r2SCAN meta-GGA predicts that Ba3 Ga4 Pd4 (No. 217) has a plasma frequency of 2.70 eV, a rms Fermi velocity of 3.34 ×10⁵ m/s and a resistivity times mean free path of 25.5 ×10⁻¹⁶ Ω m².